DFT results

LiTlReCl6 (P-31c) was studied in r2SCAN+rVV10 shifted to the HSE06 gap, where its real part of the refractive index at 589 nm with the electric field perpendicular to c equals 2.00 and its refractive index n in the crystallographic c direction at λ = 589 nm equals 2.05. Within r2SCAN shifted to the HSE06 gap, antipovite (Cu5O2(PO4)2) is found to have a n(589 nm) at 34° from the a axis of 1.89, a refractive index n for 589 nm light polarised at 38° to the c axis of 2.00 and a RI at 589 nm (vibration direction 46° from b) of 2.13. Within r2SCAN+rVV10 shifted to the HSE06 gap, Cs3NaAg2As2 (cesium sodium silver arsenide) (Pm) is found to have a n(589 nm) at 34° from the a axis of 2.90, a refractive index for 589 nm light polarised parallel to the b-axis of 3.64 and a refractive index n for 589 nm light polarised at 47° to the c axis of 3.58. Within r2SCAN+rVV10 shifted to the HSE06 gap, Fr4NaCl5 (francium sodium chloride) (R-3m) is found to have a real part of the refractive index at 589 nm with the electric field perpendicular to c of 1.65 and a refractive index n in the crystallographic c direction at λ = 589 nm of 1.66.